When gaseous ZnEt(SiMe3)⁺ (doublet, cation of: ethyl(trimethylsilyl)zinc) is calculated with ωB97X-D3(BJ), the stockholder (Hirshfeld) charge on Zn is 0.48 e, the Hirshfeld charge on the ethyl group is 0.11 e, the Hirshfeld charge on the trimethylsilyl ligand is 0.41 e, the Hirshfeld ρ_s(Zn) is 0.15, the Hirshfeld spin pop. on Et is 0.42 and the Hirshfeld spin population on the trimethylsilyl ligand is 0.42.
When MoO2F2* → MoOF2* + O* on Mo(321) is calculated with RPBE//rev-vdW-DF2 (remark: this method puts whole depositions too far uphill), the reaction energy E_rxn, non-interacting separate adsorbates is -0.40 eV.
We ran rev-vdW-DF2 on ZrZn22 (Fd-3m) and found that its d_min(Zn-Zn) is 2.493 Å and its minimum Zn-Zr distance is 3.002 Å.
When the aqueous conversion of [La(C2H4NO2)(H2O)8]²⁺ (tricapped trigonal prismatic, singlet, ligand bound by 1 carboxyl O) to [La(C2H4NO2)(H2O)7]²⁺ (dodecahedral, singlet, ligand bound by 1 carboxyl O) (balanced by liquid water; ligand, in any protonation state: glycinate) is calculated with LC-ωPBE-D3(BJ)/SMD//B3LYP-D4 with no outer waters (remark: not checked against measurements), the standard ΔG at 25 °C is -13.5 kJ/mol.